Simulation summary

crystal  symmetry  theory  minimum H–O interatomic distance [Å]  minimum C–H interatomic distance [Å]  minimum C–O interatomic distance [Å]  smallest carbon–carbon separation d_min [Å]  minimum C–I interatomic distance [Å]
monoclinic C18H17IO3  P21  r2SCAN+rVV10  0.99  1.08  1.23  1.38  2.12